Computed values

* AgLaYAl in F-43m, on the lattice of MgLaYAl: PBEsol N(E) within ~0.2 eV of E$_F$ 1.073 states/eV per atom, average Fermi velocity 2.017 10⁵ m/s, polarization-averaged intraband plasma energy 1.769 eV, directionally averaged resistivity–mean free path product 35.59 10⁻¹⁶ Ω m²